Computed values

Pt at the Σ5 symmetric tilt grain boundary on the (210) plane with [001] tilt axis in fcc Ir, Γ = 1/0.83 atoms/nm² / RPBE (remark: the same calculation in r2SCAN missed its lab check) / solute binding energy at the most stable site relative to a substitutional site in bulk Ir, negative if bound -0.48 eV